Computed values

Formula	Space group	System	Theory	Remark	Surface energy [J m-2]
ordered Hg0.4Zn0.6S0.4Te0.6	Imm2	(010) face, film 4.2 angstroms in thickness	MS0	doubtful: it includes the strain energy of another functional's geometry	0.18
LaYAg2	Fm-3m	(110) face, film 13.0 angstroms in thickness	DFT (PBEsol)	-	0.95
AgAl8	I4/mmm	(110) face, film 12.1 angstroms in thickness	r²SCAN+SOC	-	1.07
TiW	Cmme	(010) face, film 6.8 angstroms in thickness	DFT (PBEsol)	-	2.72
HfSn2GeO8	Cmmm	(100) face, film 9.9 angstroms in thickness	optB86b-vdW	doubtful: it includes the strain energy of another functional's geometry	1.34
Ta3As	I-4	(110) surface, 14.5 Å film	GAM	doubtful: it includes the strain energy of another functional's geometry	2.25
Ge3Te4	C2/m	(110) face, film 11.4 angstroms in thickness	PET-OMat-S (machine-learned potential)	-	0.11
orthorhombic antiperovskite Sr3SiO	-	(001) face, film 3.5 angstroms in thickness	SevenNet-0 (machine-learned potential)	doubtful	0.53
CaPb	P4/mmm	(101) surface, 11.2 Å film	hybrid DFT (HSE06)	doubtful: it includes the strain energy of another functional's geometry	0.54
Ta2W	Cmcm	(001) face, film 9.2 angstroms in thickness	r²SCAN+SOC	doubtful: it includes the strain energy of another functional's geometry	2.86
Pd3Ni4	R3m	(11-20) surface, 3.9 Å film	MEAM (force field)	-	1.67
Hf5Ru4Zn	P4/mmm	(110) surface, 9.1 Å film	DFT (r2SCAN)	-	2.31
V5Pd7	C2/m	(100) face, film 12.2 angstroms in thickness	PET-OMat-S (machine-learned potential)	-	1.97
Ti2Au2C	R-3m	(11-20) surface, 10.6 Å film	DFT (r2SCAN)	-	1.91
CoPt	I4_1/amd	(101) face, film 10.0 angstroms in thickness	EAM (force field)	-	3.04
NiGeO3	R-3	(0001) face, film 18.2 angstroms in thickness	rigid-ion Morse (force field)	-	1.24
Ti2Pt3Zn2	R-3m	(10-11) surface, 11.2 Å film	MACE-MPA-0 (machine-learned potential)	-	1.58
CoNi3Cu4	R3m	(11-20) face, film 6.2 angstroms in thickness	MACE-MPA-0 (machine-learned potential)	-	2.03
LaRhSn3	I4mm	(100) face, film 4.7 angstroms in thickness	PET-MAD-S 1.6 (machine-learned potential)	-	0.81
Ag8Ga	I4/mmm	(110) face, film 12.1 angstroms in thickness	SevenNet-l3i5 (machine-learned potential)	-	0.85
IrCoGe2	Fm-3m	(110) face, film 8.5 angstroms in thickness	optB86b-vdW+SOC	doubtful: it includes the strain energy of another functional's geometry	0.85
Au2AgZn	R-3m	(10-10) face, film 8.4 angstroms in thickness	vdW-DF-cx	doubtful: it includes the strain energy of another functional's geometry	1.49
KAuI4	P2_1/c	(001) face, film 20.3 angstroms in thickness	HISS	doubtful: it includes the strain energy of another functional's geometry	0.09
Ta9Nb2	C2/m	(110) face, film 8.9 angstroms in thickness	HSE12	doubtful: it includes the strain energy of another functional's geometry	2.81